DFT results

With r²SCAN on r²SCAN+rVV10 geometries, we obtain for a surface Hf atom (bonded to 4 F and 4 O; 2.2 Å below the adsorbate-free surface's top heavy atom) beside intact adsorbed ZnEt2 on fluorinated monoclinic HfO2(-111), with 18.3 F per nm² (coverage 0.76 per nm²) (remark: the surface is metastable, as it has a lower form; a bond of the surface opens; less sure, as electrons probably drifted into a level that the hole pulls down) a Bader charge of Hf (with the core hole, counting its charge) of 2.92 e.